According to WC, rhombohedral Mo2W5 (R-3m, No. 166) has a density of states within about 0.2 eV of the Fermi level of 0.500 states/eV per atom.
According to r2SCAN, cubic ZrRuFeGe (F-43m, No. 216) has a density of 9.268 g/cm³, a mean distance to the nearest neighbour of 2.653 Å, a lattice constant a of 6.126 Å and a mean distance from the Ge site to its 8 nearest neighbours of 2.653 Å.
According to PBEsol, cubic Mo6GaSi (Pm-3, No. 200) has a density of states within about 0.2 eV of the Fermi level of 0.495 states/eV per atom, a shear modulus (Hill average) of 136.1 GPa, a Young's modulus (Hill average) of 347.3 GPa, an elastic constant C11 of 485.8 GPa, an elastic constant C12 of 144.4 GPa and an elastic constant C44 of 116.9 GPa.
According to r2SCAN, orthorhombic SnWO5 (Amm2, No. 38) (constrained to the IrWO5 lattice) has a density of states within about 0.2 eV of the Fermi level of 0.083 states/eV per atom.
At the r²SCAN+D3(BJ)+SOC level, tetragonal ZrCuGe2 (P4/nmm, No. 129) shows a density of states within about 0.2 eV of the Fermi level of 0.391 states/eV per atom.
At the r2SCAN level, trigonal Ba3Al3Ge2SbO14 (P321, No. 150) (constrained to the Ba3Ga3Ge2SbO14 lattice) shows a mean distance to the nearest neighbour of 1.898 Å and a mean distance from the Al site to its 4 nearest neighbours of 1.791 Å.
At the PBEsol level, monoclinic Y2NO (C2/m, No. 12) shows a density of states within about 0.4 eV of the Fermi level of 0.248 states/eV per atom.
According to PBEsol, MoPt5 (P-62m) has a density of states within about 0.2 eV of the Fermi level of 1.184 states/eV per atom, a shear modulus (Hill average) of 76.82 GPa, a Young's modulus (Hill average) of 212.2 GPa, an elastic constant C11 of 445.6 GPa, an elastic constant C12 of 219.4 GPa and an elastic constant C13 of 222.7 GPa.
At the PET-OMat-S (machine-learned potential) level, tetragonal Mg2Sc2Cu3Zn (P-4m2, No. 115) shows a lowest optical phonon at the zone centre (negative if imaginary) of 51.36 cm⁻¹.
At the r²SCAN+D3(BJ) level, monoclinic YHTeSe (Pm, No. 6) shows a mean electron effective mass of 0.75 electron masses.
According to PBEsol+D3(BJ), orthorhombic CaAu2GeS4 (I222, No. 23) (remark: doubtful: it includes the strain energy of another functional's geometry) has a formation energy of -0.7 eV per atom.
At the PBEsol+DMFT level, RhSn (P213) shows a largest lasting moment of a d shell in the paramagnet of 0.000 μB, a largest instantaneous moment of a d shell of 1.143 μB and a mass enhancement of the quasiparticles of 1.098.